First-principles data

Crystal & Symmetry & Method & Formation energy per atom [eV/atom] \\
\hline
Gd4Pt2Au7Ga7 & P-4m2 & DFT-r2SCAN & -0.7 \\